Calculated properties

DD-PBE0 on HSE06 geometries run on HfO2 (hafnium oxide) (space group Pca2_1), Y_Hf–Ta_Hf complex, charge -1, spin 1/2, about C1 symmetry, nucleus: Ta with 7 O at 1.95 to 2.29 Å, part of the defect and with the most spin (remark: transition-metal guests' couplings missed their lab check; the electron may be partly the host's own; the orbital term is left out, and may be large; the isotropic part lacks core polarization) finished: axial ¹⁸¹Ta hyperfine coupling b (A∥ = a + 2b) = -76.5 MHz
r²SCAN on HSE06 geometries run on rutile tin dioxide, v_Sn–Ta_Sn complex, charge -2, spin 1/2, about C1 symmetry, nucleus: Ta with 6 O at 1.82 to 2.15 Å, part of the defect, 5.03 Å from the atom with the most spin (remark: transition-metal guests' couplings missed their lab check; the isotropic part lacks core polarization; in a test radical the isotropic part was over 25% off the all-electron value) finished: axial ¹⁸¹Ta hyperfine coupling b (A∥ = a + 2b) = 0.08 MHz